Simulation summary

## C<sub>12</sub>H<sub>11</sub>N<sub>3</sub>O<sub>3</sub> in P-1, triclinic
r2SCAN+rVV10 results
hole eff. mass (11° from [011]): 1.1 mₑ
hole eff. mass (15° from [01−1]): 6.8 mₑ
m<sub>h</sub> at 7° to the (100) plane normal: 21 mₑ

## Mg3HgO4 in Cmmm
r2SCAN meta-GGA results
a-axis hole effective mass: 0.45 mₑ
hole eff. mass (c direction): 1.7 mₑ

## BiCuF5 in C2/c
r2SCAN meta-GGA results
hole effective mass along [010]: 3.2 mₑ
m<sub>h</sub> at 10° to the (100) plane normal: 13 mₑ
hole band mass in a direction inclined at 10° to [001]: 21 mₑ

## La<sub>2</sub>NiSiI<sub>2</sub> in P3m1, trigonal
r2SCAN+rVV10 results
m<sub>h</sub> (∥ ab): 0.59 mₑ